DFT results

formula, space group, case, theory, remark, highest optical phonon frequency at Γ [1/cm]
ordered PbSe₀.₅S₀.₅, C2/m, -, PBEsol, without LO-TO splitting, 203
Sb₂Ti₄O₁₁, C2/m, -, MACE-MPA-0 (machine-learned potential), without LO-TO splitting, 879
HfCu2Al, Fm-3m, on the lattice of TiCu2Al, PBEsol, without LO-TO splitting, 310
TlTa₃, P4/mmm, -, PBEsol, without LO-TO splitting, 183
ordered Ga₀.₆₂₅Sc₀.₃₇₅N, P3m1, -, PBEsol, without LO-TO splitting, 716
BiO2, C2/c, "+3% uniaxial strain along [001], other dimensions held", r²SCAN, without LO-TO splitting, 651
CdRb₂F₄, I4/mmm, "(001) biaxial strain, ε∥ = +1.6%, ε⊥ = 0", r²SCAN, without LO-TO splitting, 386
HgAg₂GeS₂Se₂, Fmm2, -, r²SCAN, without LO-TO splitting, 348
PbCd₄S₄Se, R3m, -, HSE06, without LO-TO splitting, 298
ordered KAl₀.₅In₀.₅O₂, P2/m, using the K₂ScInO₄ cell parameters, r²SCAN, without LO-TO splitting, 512
GaFe₂B₂, Cmmm, -, r²SCAN, without LO-TO splitting, 919
TeSeO6, R-3, -, PBEsol, without LO-TO splitting, 741
KGaSe2, C2/c, +0.8% biaxial strain in the (001) plane, PBEsol, without LO-TO splitting, 280
NiIr₄, Immm, -, HSE06, without LO-TO splitting, 236
In₄NAs₂Sb, I-42m, 0.5 GPa, PBEsol, without LO-TO splitting, 478
Sn₂PtPdS₈, P-1, -, HSE06+D3(BJ), without LO-TO splitting, 361